DD-r2SCAN predicts that the C_O-La_Hf associate in baddeleyite-type HfO2 (O site, CN = 4 (Hf), d_avg = 2.20 Å, M = 1 μB (q = 0), 0 μB (q = -1)) (remark: such values missed their lab check) has a structural relaxation energy of the q = 0 state from the atomic positions of the q = -1 state of 1.19 eV, a Huang–Rhys factor on the q = 0 potential energy surface, starting from the q = -1 structure of 32, an effective phonon energy ħΩ in charge state 0, along the 0/-1 configuration coordinate of 32 meV, a structural relaxation energy of the q = -1 state from the atomic positions of the q = 0 state of 1.15 eV, a Huang–Rhys factor on the q = -1 potential energy surface, starting from the q = 0 structure of 32 and an effective phonon energy ħΩ in charge state -1, along the 0/-1 configuration coordinate of 30 meV.